Crystal; Symmetry; Case; Method; Result
NaAgGa2Te4; I-4; -1.5% biaxial strain in the (001) plane; PBEsol; cell volume per atom 31.5 Å³ per atom
GaAlTe3; Cmc2_1, #36; -; rVV10; computed energy band gap 0.57 eV